Calculations on a 2D form of PbSe (uniaxial strain of +1% in the sheet plane, transverse to the shortest primitive vector, no Poisson relaxation) with PBEsol yield an average nearest-neighbour interatomic distance of 2.790 Å, a height difference Δz between the highest and lowest atoms of 2.849 Å, a min. Se–1NN distance of 2.790 Å and a d_max from Se to its first coordination shell of 3.074 Å.
With GLLB-SC, we obtain for CsRbSnF₆ in No. 156 an electron effective mass m* of 0.98 m0.
With PBEsol, we obtain for Fe₂Mo in No. 194 (remark: doubtful) a magnetic moment per atom of 0.39 Bohr magnetons per atom.
Calculations on a 2D form of Hf₂ZrS₂Se₄ with optB86b-vdW (remark: doubtful) yield an electron effective mass m* of 0.42 m0.
With PBEsol, we obtain for CdZnSSe in No. 156 an average volume per atom of 23.6 Å3/atom.
With PBE+U, we obtain for CdZn3Cr4O12 in Im-3 a maximum atom-resolved spin moment of 2.340 Bohr magnetons.
Calculations on ZrTe2 in P-3m1 (+2% biaxial strain in the (0001) plane) with LDA yield a lowest optical phonon frequency at Γ (imaginary shown as negative) of 103.5 cm^-1.
With PBEsol, we obtain for HfTa₄NbC₆ in No. 156 (+1.2% axial strain in the [11-20] direction) a lattice parameter along the a axis of 3.163 Å, a unit cell dimension c of 15.44 Å, a density of 13.16 g/cm³, an average nearest-neighbour interatomic distance of 2.223 Å, a min. Hf–1NN distance of 2.266 Å and a d_max from Hf to its first coordination shell of 2.289 Å.
With rev-vdW-DF2, we obtain for TaMo3S8 in Imm2 (-0.75% biaxial strain in the (010) plane) an average DOS within approximately ±0.4 eV of the Fermi level of 0.283 states/eV per atom, a strain energy E_s of 1.898 meV atom⁻¹ and an average in-plane stress (tensile positive) of -2.033 GPa.
With PBEsol, we obtain for Hf₃ZrO₈ in No. 111 (remark: doubtful: two programs disagree under PBEsol) a hole effective mass (harmonic mean over directions) of 1.270 m0.
Calculations on Hf2CN in R-3m with LDA yield a lattice parameter along the a axis of 3.201 Å, a unit cell dimension c of 15.68 Å, a density of 13.71 g/cm³, an average nearest-neighbour interatomic distance of 2.259 Å, a min. C–1NN distance of 2.255 Å and a d_max from C to its first coordination shell of 2.255 Å.
In experiments on MgO (phase not stated), the band gap is 7.8 eV (bulk value, approximate). Calculations on wurtzite MgO in P63mc with HSE06@PBE yield a calculated band gap E_g of 5.07 eV.
Calculations on Ga₃AlP₂As₂ in No. 6 ((001)-plane biaxial strain: +1.6%) with GLLB-SC yield a calculated E_g^dir of 1.737 eV.
With non-SCC DFTB (tight binding), we obtain for SiO₂ in No. 33 (+3.6% strain along [001], no Poisson relaxation) a strain energy E_s of 4.227 meV atom⁻¹ and a uniaxial stress (tension positive) of 2.699 GPa.
With LDA, we obtain for Na₂MgZnAs₂ in No. 115 a lowest optical phonon frequency at Γ (imaginary shown as negative) of 100.7 cm^-1.
Calculations on Mn₄Fe₈Ge₃Si in No. 166 with PBE yield a lattice parameter along the a axis of 4.005 Å and a unit cell dimension c of 39.29 Å.